Calculated properties

At the hybrid DFT (HSE06) level, AgCuF6 [No. 149] shows a magnetic moment of 0.00 μB per atom.
At the DFT (r2SCAN) level, Cs2SnCl4Br2 [No. 12] shows a formation energy of -1.69 eV per atom.